Computed values

Within r²SCAN, In3 Pt2 [P-3m1, #164] is found to have a plasma frequency ω_p of 5.4 eV, an rms Fermi velocity of 1.05 ×10⁶ m/s, a logarithmic moment ω_ln of the Eliashberg function of 9.8 meV, a coupling-weighted RMS phonon energy of 12 meV, a λ⟨ω²⟩ of 32 meV² and a phonon energy ħω where cumulative λ(ω) reaches λ/2 of 8.9 meV.
Mn1 Ru4 Ta3 [Pmmm, #47] was studied in PBEsol, where its spin-resolved plasma frequency ω_p (each spin) equals 2.5 eV, its density of states at the Fermi level per spin equals 0.28 per eV per atom, its electron–phonon coupling constant λ for each spin channel equals 0.65 and its electron–phonon transport coupling constant λ_tr for carriers of either spin equals 0.71.
Within r²SCAN, Co2Pd2AsP [P4mm] is found to have a plasma frequency ω_p of 2.5 eV, an rms Fermi velocity of 0.40 ×10⁶ m/s, a spin-summed Fermi-level DOS of 0.21 per eV per atom, an electron-phonon coupling parameter λ_ep of 0.16, an electron–phonon transport coupling constant λ_tr of 0.17 and a phonon energy ħω where cumulative λ_tr(ω) reaches λ_tr/2 of 14 meV.
Within r²SCAN, Al2 Co2 Ge1 [P-3m1, #164] is found to have an ω_p (E ∥ a) of 5.3 eV and a ħω_p,c of 3.8 eV.
Within r²SCAN, Ba1 Cu1 Ge1 In2 [I4mm, #107] is found to have a plasma frequency ω_p of 4.2 eV, an rms Fermi velocity of 0.75 ×10⁶ m/s, a logarithmic moment ω_ln of the Eliashberg function of 12 meV, a coupling-weighted RMS phonon energy of 13 meV, a λ⟨ω²⟩ of 61 meV² and a phonon energy ħω where cumulative λ(ω) reaches λ/2 of 12 meV.
Within r²SCAN, Cu3Au-type VIr3 is found to have a plasma frequency ω_p of 5.6 eV, an rms Fermi velocity of 0.63 ×10⁶ m/s, a spin-summed Fermi-level DOS of 0.42 per eV per atom, an electron-phonon coupling parameter λ_ep of 0.29, an electron–phonon transport coupling constant λ_tr of 0.31 and a phonon energy ħω where cumulative λ_tr(ω) reaches λ_tr/2 of 18 meV.
Ti4VRh3 [I4/mmm] was studied in r²SCAN, where its plasma frequency ω_p equals 2.4 eV, its rms Fermi velocity equals 0.32 ×10⁶ m/s, its logarithmic moment ω_ln of the Eliashberg function equals 21 meV, its coupling-weighted RMS phonon energy equals 24 meV, its λ⟨ω²⟩ equals 89 meV² and its phonon energy ħω where cumulative λ(ω) reaches λ/2 equals 21 meV.
Within r²SCAN, Pr7 Pt3 [P6_3mc, #186] is found to have an ω_p (E ∥ a) of 1.8 eV and a ħω_p,c of 2.0 eV.
Pd1 Sb2 Sm1 [P4/nmm, #129] was studied in r²SCAN, where its ω_p (E ∥ a) equals 4.9 eV and its ħω_p,c equals 2.5 eV.
Within r²SCAN, Al5 Mg1 Y6 [Cmmm, #65] is found to have a plasma frequency ω_p of 3.0 eV, an rms Fermi velocity of 0.47 ×10⁶ m/s, a logarithmic moment ω_ln of the Eliashberg function of 16 meV, a coupling-weighted RMS phonon energy of 20 meV, a λ⟨ω²⟩ of 76 meV² and a phonon energy ħω where cumulative λ(ω) reaches λ/2 of 15 meV.
Within r²SCAN, O1 Sc2 [I4_1/amd, #141] is found to have a plasma frequency ω_p of 2.6 eV, an rms Fermi velocity of 0.33 ×10⁶ m/s, a logarithmic moment ω_ln of the Eliashberg function of 27 meV, a coupling-weighted RMS phonon energy of 33 meV, a λ⟨ω²⟩ of 290 meV² and a phonon energy ħω where cumulative λ(ω) reaches λ/2 of 26 meV.
B4 Nb1 Sc1 [Immm, #71] was studied in r²SCAN, where its ω_p (E ∥ a) equals 4.2 eV, its b-axis plasma energy equals 4.3 eV and its ħω_p,c equals 4.2 eV.
Within r²SCAN, Hf2 Ni1 [I4/mcm, #140] is found to have an ω_p (E ∥ a) of 1.9 eV and a ħω_p,c of 2.2 eV.
Within r²SCAN, Ba2 Cu1 Ir1 [R3m, #160] is found to have a plasma frequency ω_p of 2.1 eV, an rms Fermi velocity of 0.43 ×10⁶ m/s, a logarithmic moment ω_ln of the Eliashberg function of 8.7 meV, a coupling-weighted RMS phonon energy of 12 meV, a λ⟨ω²⟩ of 12 meV² and a phonon energy ħω where cumulative λ(ω) reaches λ/2 of 9.0 meV.
Within r²SCAN, Ag3 Sc1 [Pmmn, #59] is found to have a plasma frequency ω_p of 4.6 eV, an rms Fermi velocity of 0.57 ×10⁶ m/s, a logarithmic moment ω_ln of the Eliashberg function of 13 meV, a coupling-weighted RMS phonon energy of 17 meV, a λ⟨ω²⟩ of 58 meV² and a phonon energy ħω where cumulative λ(ω) reaches λ/2 of 13 meV.
Au1 Si3 Sr1 [I4mm, #107] was studied in r²SCAN, where its ω_p (E ∥ a) equals 6.0 eV and its ħω_p,c equals 2.5 eV.
Within r²SCAN, AlB2-type tantalum diboride is found to have an ω_p (E ∥ a) of 9.2 eV and a ħω_p,c of 9.6 eV.
BaAl4 [I4/mmm] was studied in r²SCAN, where its plasma frequency ω_p equals 3.9 eV, its rms Fermi velocity equals 0.77 ×10⁶ m/s, its spin-summed Fermi-level DOS equals 0.24 per eV per atom, its electron-phonon coupling parameter λ_ep equals 0.31, its electron–phonon transport coupling constant λ_tr equals 0.34 and its phonon energy ħω where cumulative λ_tr(ω) reaches λ_tr/2 equals 15 meV.
Within r²SCAN, Pd1 S4 Ti2 [C2/m, #12] is found to have a plasma frequency ω_p of 2.0 eV, an rms Fermi velocity of 0.35 ×10⁶ m/s, a logarithmic moment ω_ln of the Eliashberg function of 16 meV, a coupling-weighted RMS phonon energy of 23 meV, a λ⟨ω²⟩ of 170 meV² and a phonon energy ħω where cumulative λ(ω) reaches λ/2 of 15 meV.
Within r²SCAN, SrNiSi3 [I4mm] is found to have a plasma frequency ω_p of 4.9 eV, an rms Fermi velocity of 0.70 ×10⁶ m/s, a spin-summed Fermi-level DOS of 0.32 per eV per atom, an electron-phonon coupling parameter λ_ep of 0.44, an electron–phonon transport coupling constant λ_tr of 0.44 and a phonon energy ħω where cumulative λ_tr(ω) reaches λ_tr/2 of 24 meV.
Within PBEsol with spin–orbit coupling, 1T-ZrTe2 [P-3m1] is found to have an ω_p (E ∥ a) of 3.4 eV and a ħω_p,c of 1.9 eV.
potassium graphite (KC8) was studied in r²SCAN, where its plasma frequency ω_p equals 4.2 eV, its rms Fermi velocity equals 0.63 ×10⁶ m/s, its spin-summed Fermi-level DOS equals 0.21 per eV per atom, its electron-phonon coupling parameter λ_ep equals 0.43, its electron–phonon transport coupling constant λ_tr equals 0.46 and its phonon energy ħω where cumulative λ_tr(ω) reaches λ_tr/2 equals 130 meV. When it is measured, the plasma energy is 5.8 eV (unscreened, graphite intercalation compound, EELS) and the electron–phonon coupling constant is 0.3 (by McMillan's formula, mu* = 0.1 assumed).
D019 Ti3Ga [P6_3/mmc, #194] was studied in r²SCAN, where its ω_p (E ∥ a) equals 2.0 eV and its ħω_p,c equals 3.3 eV.
Within r²SCAN, La1 Pd9 Zr2 [P4/mmm, #123] is found to have a plasma frequency ω_p of 3.3 eV, an rms Fermi velocity of 0.78 ×10⁶ m/s, a spin-summed Fermi-level DOS of 0.12 per eV per atom, an electron-phonon coupling parameter λ_ep of 0.06, an electron–phonon transport coupling constant λ_tr of 0.06 and a phonon energy ħω where cumulative λ_tr(ω) reaches λ_tr/2 of 16 meV.